Calculated properties

r2SCAN+rVV10 with HSE06 band edges predicts that the point defect K_i in KNdS2 in R-3m (remark: 4f levels left out) has an ε(+/0) − E_v of 3.07 eV and a donor ionization energy (+/0) of 0.06 eV.
r2SCAN predicts that the (10-10) MgZr3C2 surface in P6_3/mmc (0.5 Mg (out of MgZr) termination above Zr (out of ZrC), C (out of ZrC), Mg0.5Zr (out of MgZr) and ZrC) has a work function Φ of 3.28 eV.
DD-RSH-CAM predicts that Mg vacancy in Mg2Si2As3P in C2 (remark: further charges may be stable) has an ε(2+/+) − E_v of 0.23 eV, an E_c − ε(2+/+) of 1.73 eV, an ε(+/0) − E_v of 0.35 eV, a donor ionization energy (+/0) of 1.61 eV, an acceptor ionization energy (0/-) of 0.47 eV and an E_c − ε(0/-) of 1.50 eV.
r2SCAN predicts that the (10-10) surface of α-B2O3 in P3121 (ending in BO (out of BO2) over BO, O, O, BO, B, BO2 and O, from the bulk band edges) has a valence band maximum below the vacuum level of 9.05 eV.
r2SCAN predicts that a random mixed crystal of YNiSb0.257Bi0.743 in F-43m has a ΔH_f of -0.81 eV atom⁻¹.
r2SCAN gives the (0 1 1) NbW4Mo3 surface in Pmmm (WMo termination above WMo and WMo) a work function Φ of 3.91 eV.
r2SCAN with HSE06 band edges gives the point defect Li_Sr in Ruddlesden-Popper distrontium titanate in I4/mmm (at the allowed chemical potentials that minimize its formation energy) a formation energy with the Fermi level at midgap of 1.42 eV.
r2SCAN+rVV10 with HSE06 band edges predicts that the point defect Al_In in cubic indium monophosphide in F-43m (at the allowed chemical potentials that minimize its formation energy) has a formation energy in the 0 charge state with the Fermi level at the valence band maximum of 0.10 eV.
HSE06 gives the Mg_Ga-As_Ga associate in cubic gallium monoarsenide an E_b (positive if bound) for Fermi energy at the valence band edge of 0.56 eV, an E_b (positive if bound) for Fermi energy at mid-gap of 0.38 eV, an E_b (positive if bound) for Fermi energy at the conduction band edge of 0.07 eV and an E_b (positive if bound) for neutral defects of 1.17 eV.
r2SCAN+rVV10 with HSE06 band edges gives the point defect Se_Te in CdZn4Te4Se in Imm2 (Wyckoff 4d, x = 0, y = 0.1, z = 0.28, most favourable chemical potentials for this defect) a formation energy in the 0 charge state with the Fermi level at the valence band maximum of 0.13 eV.
r2SCAN predicts that the (1 0 0) VRh surface in Cmmm (a half layer of Rh termination above V) has a mean in-plane tensile surface stress of 1.7 N/m.
r2SCAN with HSE06 band edges gives the point defect O_i in CaSi(BO3)2 in R-3 (at the allowed chemical potentials that minimize its formation energy) a formation energy in the +2 charge state with the Fermi level at the valence band maximum of 1.82 eV, a formation energy in the +1 charge state with the Fermi level at the valence band maximum of 2.42 eV, a formation energy in the 0 charge state with the Fermi level at the valence band maximum of 3.25 eV, a formation energy in the -1 charge state with the Fermi level at the valence band maximum of 6.70 eV and a formation energy in the -2 charge state with the Fermi level at the valence band maximum of 10.67 eV.